When Nb6MoCu5 (Immm) is calculated with MACE-MPA-0 (machine-learned potential) (remark: doubtful: it relaxed to a cell whose proportions differ from the given one's by over 8%; without LO-TO splitting), the highest-frequency Γ mode without LO–TO splitting is 217 cm^-1. We ran MACE-MPA-0 (machine-learned potential) on YGeSi (Cmcm) (remark: without LO-TO splitting) and found that its highest-frequency Γ mode without LO–TO splitting is 386 cm^-1.